When the aqueous cleavage of the Ge-O bond of Ge(OH)3-OSi(OH)3 (a cluster model of SiGe's oxide) by H3PO4 (3 further explicit waters, etchant at 1 mol/L, associative path) is calculated with ωB97M-V/C-PCM//B3LYP-D4 (remark: this method missed its lab check; the change with temperature is unreliable), the log10 of the per-bond transition state theory rate in s⁻¹ at 80 °C in 1 M etchant is 5.4 and the log10 of the per-bond transition state theory rate in s⁻¹ at 160 °C in 1 M etchant is 4.4.

We ran LC-ωPBE-D3(BJ)/SMD//B3LYP-D4 on the aqueous cleavage of the In-N bond of [In(OH)3-NH2]⁻ (a cluster model of InN in an alkali) by H2O2 (keeping its O-O bond) (3 further explicit waters, etchant at 1 mol/L, a path on which the metal first binds the new group) (remark: this method missed its lab check; the change with temperature is unreliable; the metal has fewer neighbors than in many solids, so may react far more easily than its film; the metal may hold too few waters; ωB97M-V's barriers on metals are below measured ones) and found that its log10 of the per-bond transition state theory rate in s⁻¹ at 80 °C in 1 M etchant is 7.5.

We ran DLPNO-CCSD(T)/CBS//B3LYP-D4 plus ωB97M-V/SMD solvation on the cleavage of the Si–Si bond in the Si cluster model SiF3-SiH3 by aqueous OH⁻ (3 further explicit waters, etchant at 1 mol/L, associative path) (remark: this method missed its lab check; the change with temperature is unreliable) and found that its log10 of the per-bond transition state theory rate in s⁻¹ at 80 °C in 1 M etchant is 1.6.

When the aqueous cleavage of the Si-C bond of Si(OH)3-CH=CH2 (a cluster model of a low-k film, as made or after a plasma) by water (3 further explicit waters, in pure water, direct path with no adduct) is calculated with ωB97M-V/C-PCM//B3LYP-D4 (remark: this method missed its lab check; the change with temperature is unreliable; a lower path may exist), the log10 of the Eyring rate constant per bond (s⁻¹) in pure water at 80 °C is -14.1 and the log10 of the Eyring rate constant per bond (s⁻¹) in pure water at 160 °C is -10.8.

When the aqueous oxidation of the Ge-Ge bond of Ge(GeH3)(SiH3)(OH)-GeH3 (a cluster model of SiGe) by H2O2 (3 further explicit waters, etchant at 1 mol/L, multistep oxidation) is calculated with r2SCAN-D4/SMD//B3LYP-D4 (remark: this method missed its lab check; the change with temperature is unreliable; ωB97M-V's barriers for Ge and SiGe are far above those from measured etch rates), the log10 of the per-bond transition state theory rate in s⁻¹ at 80 °C in 1 M etchant is -4.2.

We ran LC-ωPBE-D3(BJ)/SMD//B3LYP-D4 on Si–O bond cleavage in Si(OH)3-OSiF3 (a cluster model of SiO2) by F⁻ in aqueous solution (3 further explicit waters, etchant at 1 mol/L, associative path) (remark: this method missed its lab check; the change with temperature is unreliable) and found that its log10 of the per-bond transition state theory rate in s⁻¹ at 80 °C in 1 M etchant is 5.9.

When the Si(SiH3)2F-H + CH3COOOH reaction (Si-H oxidation in water, cluster model of Si) (3 further explicit waters, etchant at 1 mol/L, multistep oxidation) is calculated with LC-ωPBE-D3(BJ)/SMD//B3LYP-D4 (remark: this method missed its lab check; the change with temperature is unreliable), the log10 of the per-bond transition state theory rate in s⁻¹ at 80 °C in 1 M etchant is -3.8.

We ran LC-ωPBE-D3(BJ)/SMD//B3LYP-D4 on aqueous Si-Ge oxidation by CH3CO3H (SiGe cluster model: SiH2(GeH3)-GeH3) (3 further explicit waters, etchant at 1 mol/L, one-step oxidation) (remark: this method missed its lab check; the change with temperature is unreliable; ωB97M-V's barriers for Ge and SiGe are far above those from measured etch rates) and found that its log10 of the per-bond transition state theory rate in s⁻¹ at 80 °C in 1 M etchant is -8.8.

We ran ωB97M-V/C-PCM//B3LYP-D4 on the aqueous cleavage of the Si-Si bond of SiH(SiH3)(OH)-SiH3 (a cluster model of silicon) by HF2⁻ (3 further explicit waters, etchant at 1 mol/L, associative path) (remark: this method missed its lab check; the change with temperature is unreliable) and found that its log10 of the per-bond transition state theory rate in s⁻¹ at 80 °C in 1 M etchant is 2.2.

When scission of the Si–N bond in a corner Si(NH2)-NH moiety of the Si4(NH)6 cage, a molecular model of silicon nitride with H substituents at the remaining corners, by aqueous F⁻ (3 further explicit waters, etchant at 1 mol/L, associative path) is calculated with LC-ωPBE-D3(BJ)/SMD//B3LYP-D4 (remark: this method missed its lab check; the change with temperature is unreliable; ωB97M-V's Si-N barriers are far below those from measured etch rates), the log10 of the per-bond transition state theory rate in s⁻¹ at 80 °C in 1 M etchant is 2.6.

When H2SO4-promoted Si–N hydrolysis of the silicon nitride model cluster Si(NH2)2(OH)-NHSiH3 in water (3 further explicit waters, etchant at 1 mol/L, its parts already together, associative path) is calculated with PBE0-D3(BJ)/SMD//B3LYP-D4 (remark: this method missed its lab check; the change with temperature is unreliable; probably overstates the barrier, as another protonated group would leave first; ωB97M-V's Si-N barriers are far below those from measured etch rates), the log10 of the per-bond transition state theory rate in s⁻¹ at 80 °C with 1 M preformed etchant complex is 6.6 and the log10 of the per-bond transition state theory rate in s⁻¹ at 160 °C with 1 M preformed etchant complex is 7.9.

We ran r2SCAN-D4/SMD//B3LYP-D4 on the aqueous cleavage of the Ge-H bond of Ge(SiH3)(OH)2-H (a cluster model of SiGe) by OH⁻ (3 further explicit waters, etchant at 1 mol/L, associative path) (remark: this method missed its lab check; the change with temperature is unreliable; ωB97M-V's barriers for Ge and SiGe are far above those from measured etch rates) and found that its log10 of the per-bond transition state theory rate in s⁻¹ at 80 °C in 1 M etchant is 0.1.

When the aqueous cleavage of the Si-H bond of Si(SiH3)(SnH3)(OH)-H (a cluster model of SiGeSn) by OH⁻ (3 further explicit waters, etchant at 1 mol/L, associative path) is calculated with r2SCAN-D4/SMD//B3LYP-D4 (remark: this method missed its lab check; the change with temperature is unreliable), the log10 of the per-bond transition state theory rate in s⁻¹ at 80 °C in 1 M etchant is 4.4.

We ran LC-ωPBE-D3(BJ)/SMD//B3LYP-D4 on Si–Si bond rupture in aqueous medium with F⁻ as the etching species (silicon represented by the cluster Si(SiH3)2(OH)–SiH3) (1 further explicit water, etchant at 1 mol/L, associative path) (remark: this method missed its lab check; the change with temperature is unreliable; B3LYP-D4 and ωB97M-V disagree, so the saddle may be misplaced; with so few waters the separated reactants lie too high, so the etchant seems too reactive) and found that its log10 of the per-bond transition state theory rate in s⁻¹ at 80 °C in 1 M etchant is 5.0.

When the wet-etch step in which HF in water breaks the In-O bond of the In2O3 cluster model In(OH)2(H2O)-OIn(OH)2(H2O) (3 further explicit waters, etchant at 1 mol/L, a path on which the metal first binds the new group) is calculated with ωB97M-V/C-PCM//B3LYP-D4 (remark: this method missed its lab check; the change with temperature is unreliable; the metal has fewer neighbors than in many solids, so may react far more easily than its film; the metal may hold too few waters; ωB97M-V's barriers on metals are below measured ones; forms with a further bridge, which can be much lower, were left out), the log10 of the per-bond transition state theory rate in s⁻¹ at 80 °C in 1 M etchant is 2.3.

When the aqueous cleavage of the Si-O bond of SiF3-OAs(OH)2 (a cluster model of arsenic-doped oxide) by water (helped by H3PO4) (3 further explicit waters, etchant at 1 mol/L, associative path) is calculated with r2SCAN-D4/SMD//B3LYP-D4 (remark: this method missed its lab check; the change with temperature is unreliable), the log10 of the per-bond transition state theory rate in s⁻¹ at 80 °C in 1 M etchant is 7.6 and the log10 of the per-bond transition state theory rate in s⁻¹ at 160 °C in 1 M etchant is 6.5.

We ran ωB97M-V/C-PCM//B3LYP-D4 on the aqueous cleavage of the Si-N bond of Si(CH3)(OH)2-NHSiH3 (a cluster model of SiCN) by H3PO4 (3 further explicit waters, etchant at 1 mol/L, associative path) (remark: this method missed its lab check; the change with temperature is unreliable; ωB97M-V's Si-N barriers are far below those from measured etch rates) and found that its log10 of the per-bond transition state theory rate in s⁻¹ at 80 °C in 1 M etchant is 4.8 and its log10 of the per-bond transition state theory rate in s⁻¹ at 160 °C in 1 M etchant is 4.2.

When the aqueous cleavage of the Hf-N bond of Hf(NH2)3-NHHf(NH2)3 (a cluster model of a nitrogen-rich nitride of Hf) by HF2⁻ (3 further explicit waters, etchant at 1 mol/L, a path on which the metal first binds the new group) is calculated with LC-ωPBE-D3(BJ)/SMD//B3LYP-D4 (remark: this method missed its lab check; the change with temperature is unreliable; the metal has fewer neighbors than in many solids, so may react far more easily than its film; the metal may hold too few waters; ωB97M-V's barriers on metals are below measured ones; forms with a further bridge, which can be much lower, were left out), the log10 of the per-bond transition state theory rate in s⁻¹ at 80 °C in 1 M etchant is 5.8.

When the aqueous cleavage of the B-N bond of B(OH)2-NHBH2 (a cluster model of boron nitride) by water (3 further explicit waters, in pure water, associative path) is calculated with DLPNO-CCSD(T)/CBS//B3LYP-D4 plus ωB97M-V/SMD solvation (remark: this method missed its lab check; the change with temperature is unreliable; a lower path may exist), the log10 of the Eyring rate constant per bond (s⁻¹) in pure water at 80 °C is -5.3 and the log10 of the Eyring rate constant per bond (s⁻¹) in pure water at 160 °C is -3.4.

When the cleavage of the Si–Si bond in the Si cluster model Si(OH)3-SiH3 by HF in water (4 further explicit waters, etchant at 1 mol/L, associative path) is calculated with ωB97M-V/C-PCM//B3LYP-D4 (remark: this method missed its lab check; the change with temperature is unreliable), the log10 of the per-bond transition state theory rate in s⁻¹ at 80 °C in 1 M etchant is 0.5.

When HF-mediated Si–N bond cleavage in the Si(NH2)2F-NHSiH3 cluster model of SiN_x in water (6 further explicit waters, etchant at 1 mol/L, associative path) is calculated with LC-ωPBE-D3(BJ)/SMD//B3LYP-D4 (remark: this method missed its lab check; the change with temperature is unreliable; probably overstates the barrier, as another protonated group would leave first; ωB97M-V's Si-N barriers are far below those from measured etch rates), the log10 of the per-bond transition state theory rate in s⁻¹ at 80 °C in 1 M etchant is 4.0.

We ran DLPNO-CCSD(T)/CBS//B3LYP-D4 plus ωB97M-V/SMD solvation on the aqueous cleavage of the Si-C bond of Si(OH)3-CH3 (a cluster model of a low-k organosilicate) by F⁻ with NH4⁺ (3 further explicit waters, etchant at 1 mol/L, its parts already together, associative path) (remark: this method missed its lab check; the change with temperature is unreliable) and found that its log10 of the per-bond transition state theory rate in s⁻¹ at 80 °C with 1 M preformed etchant complex is -13.5.

When the aqueous cleavage of the Ti-O bond of Ti(OH)3-OSi(OH)3 (a cluster model of a silicate of Ti) by water (3 further explicit waters, in pure water, hydrolysis) is calculated with r2SCAN-D4/SMD//B3LYP-D4 (remark: this method missed its lab check; the change with temperature is unreliable; the metal has fewer neighbors than in many solids, so may react far more easily than its film; the metal may hold too few waters; ωB97M-V's barriers on metals are below measured ones; forms with a further bridge, which can be much lower, were left out), the log10 of the Eyring rate constant per bond (s⁻¹) in pure water at 80 °C is 8.2 and the log10 of the Eyring rate constant per bond (s⁻¹) in pure water at 160 °C is 7.3.

When the oxidation of the Ge-H bond in the SiGe cluster model GeH(SiH3)2-H by aqueous peracetic acid (3 further explicit waters, etchant at 1 mol/L, one-step oxidation) is calculated with PBE0-D3(BJ)/SMD//B3LYP-D4 (remark: this method missed its lab check; the change with temperature is unreliable; B3LYP-D4 and ωB97M-V disagree, so the saddle may be misplaced; ωB97M-V's barriers for Ge and SiGe are far above those from measured etch rates), the log10 of the per-bond transition state theory rate in s⁻¹ at 80 °C in 1 M etchant is -3.5.

We ran ωB97M-V/C-PCM//B3LYP-D4 on the aqueous cleavage of the Y-O bond of Y(OH)2(H2O)-OSi(OH)3 (a cluster model of a silicate of Y) by acid hydrolysis with H3O⁺ (3 further explicit waters, etchant at 1 mol/L, hydrolysis) (remark: this method missed its lab check; the change with temperature is unreliable; the metal has fewer neighbors than in many solids, so may react far more easily than its film; the metal may hold too few waters; ωB97M-V's barriers on metals are below measured ones; forms with a further bridge, which can be much lower, were left out) and found that its log10 of the per-bond transition state theory rate in s⁻¹ at 80 °C in 1 M etchant is 5.9 and its log10 of the per-bond transition state theory rate in s⁻¹ at 160 °C in 1 M etchant is 7.1.

When Ga–O bond cleavage in the Ga silicate cluster model [Ga(OH)3-OSi(OH)3]⁻ by HF2⁻ in aqueous solution (3 further explicit waters, etchant at 1 mol/L, a path on which the metal first binds the new group) is calculated with r2SCAN-D4/SMD//B3LYP-D4 (remark: this method missed its lab check; the change with temperature is unreliable; continuum solvation is poor at so high a charge; the metal has fewer neighbors than in many solids, so may react far more easily than its film; the metal may hold too few waters; ωB97M-V's barriers on metals are below measured ones; forms with a further bridge, which can be much lower, were left out), the log10 of the per-bond transition state theory rate in s⁻¹ at 80 °C in 1 M etchant is 6.6.

We ran ωB97M-V/C-PCM//B3LYP-D4 on the aqueous cleavage of the Si-Br bond of SiH2(SiH3)-Br (a cluster model of silicon after a halogen's etch) by F⁻ (3 further explicit waters, etchant at 1 mol/L, associative path) (remark: this method missed its lab check; the change with temperature is unreliable; rough, as its top isn't a saddle) and found that its log10 of the per-bond transition state theory rate in s⁻¹ at 80 °C in 1 M etchant is 6.3.

We ran PBE0-D3(BJ)/SMD//B3LYP-D4 on the aqueous cleavage of the Ge-H bond of GeH(GeH3)2-H (a cluster model of germanium) by F⁻ (no further explicit waters, etchant at 1 mol/L, direct path with no adduct) (remark: this method missed its lab check; the change with temperature is unreliable; rough, as its top isn't a saddle; with so few waters the separated reactants lie too high, so the etchant seems too reactive; ωB97M-V's barriers for Ge and SiGe are far above those from measured etch rates) and found that its log10 of the per-bond transition state theory rate in s⁻¹ at 80 °C in 1 M etchant is -5.5.

When the aqueous cleavage of the Si-O bond of Si(OSiH3)2(CH3)-OSiH3 (a cluster model of a low-k organosilicate) by H2PO4⁻ (3 further explicit waters, etchant at 1 mol/L, associative path) is calculated with r2SCAN-D4/SMD//B3LYP-D4 (remark: this method missed its lab check; the change with temperature is unreliable), the log10 of the per-bond transition state theory rate in s⁻¹ at 80 °C in 1 M etchant is 0.9 and the log10 of the per-bond transition state theory rate in s⁻¹ at 160 °C in 1 M etchant is 1.1.

We ran LC-ωPBE-D3(BJ)/SMD//B3LYP-D4 on the HF-mediated splitting of the Al–O bond in the Al(OH)2(H2O)-OSi(OH)3 cluster model of aluminum silicate in aqueous media (3 further explicit waters, etchant at 1 mol/L, a path on which the metal first binds the new group) (remark: this method missed its lab check; the change with temperature is unreliable; the metal has fewer neighbors than in many solids, so may react far more easily than its film; the metal may hold too few waters; ωB97M-V's barriers on metals are below measured ones; forms with a further bridge, which can be much lower, were left out) and found that its log10 of the per-bond transition state theory rate in s⁻¹ at 80 °C in 1 M etchant is 6.2.

When the OH⁻-induced splitting of the Si–N bond of the water-solvated silicon nitride cluster Si(NH2)3-NHSiH3 (3 further explicit waters, etchant at 1 mol/L, associative path) is calculated with ωB97M-V/C-PCM//B3LYP-D4 (remark: this method missed its lab check; the change with temperature is unreliable; ωB97M-V's Si-N barriers are far below those from measured etch rates), the log10 of the per-bond transition state theory rate in s⁻¹ at 80 °C in 1 M etchant is -0.4.

We ran LC-ωPBE-D3(BJ)/SMD//B3LYP-D4 on the breaking of the Si–H bond in SiHF2-H by aqueous OH⁻ (3 further explicit waters, etchant at 1 mol/L, associative path) (remark: this method missed its lab check; the change with temperature is unreliable; another path, with a much lower barrier, may be taken instead) and found that its log10 of the per-bond transition state theory rate in s⁻¹ at 80 °C in 1 M etchant is 0.2.